Simulation summary

We ran WC on Ba5BiSbO2 [Cm] and found that its calculated energy gap is 0.99 eV.

When Pt5Cu7 [P3m1] is calculated with PET-OMat-S (machine-learned potential), the B_0 is 181 GPa.